Simulation summary

With r²SCAN, we obtain for Ni$_4$Co$_{25}$ (I-43m) a site-projected magnetic moment of Ni of 0.71 Bohr magnetons.
Calculations on C6H8GdNO9S (P-1) with r²SCAN+rVV10 yield a site-projected magnetic moment of Gd of 6.89 Bohr magnetons.
With r²SCAN+U, we obtain for SnUNa$_2$Cl$_8$ (P2/m) a site-projected magnetic moment of U of 1.87 Bohr magnetons.
Calculations on PuAc$_2$Rb$_3$Se$_6$ (C2/m) with r²SCAN+rVV10 yield a site-projected magnetic moment of Pu of 4.86 Bohr magnetons.
Calculations on TiV14Cr (Cmmm) with r²SCAN yield a site-projected magnetic moment of Ti of 0.49 Bohr magnetons and a site-projected magnetic moment of Cr of -1.93 Bohr magnetons.
Calculations on ScNiSr$_3$O$_6$ (C2/c) with r²SCAN+U yield a site-projected magnetic moment of Ni of 0.97 Bohr magnetons.
Calculations on Sn$_2$CoSc$_8$ (Immm) with r²SCAN yield a site-projected magnetic moment of Co of -1.06 Bohr magnetons and a site-projected magnetic moment of Sn of -0.08 Bohr magnetons.
Calculations on Mn$_2$ZnCuBa$_2$F$_{14}$ (C2/c) with r²SCAN+U yield a site-projected magnetic moment of Cu of -0.79 Bohr magnetons and a site-projected magnetic moment of Mn of 3.26 Bohr magnetons.